When CoCu₃Al in I4mm, tetragonal is calculated with AM05, the average DOS within approximately ±0.2 eV of the Fermi level is 0.774 states/eV per atom, the spin polarisation near the Fermi level is -56.75 % and the largest local spin magnetic moment μ_spin is 1.264 μB.
We ran r2SCAN meta-GGA on Ru₃Ni in Pmm2, orthorhombic (ε_biax = +1.5% in the (001) plane, all other strains zero) and found that its average DOS within approximately ±0.2 eV of the Fermi level is 1.015 states/eV per atom, its mean Fermi speed is 3.581 10⁵ m/s, its strain energy is 12.16 meV atom⁻¹ and its average in-plane stress (σ_xx + σ_yy)/2 (tensile > 0) is 10.14 GPa.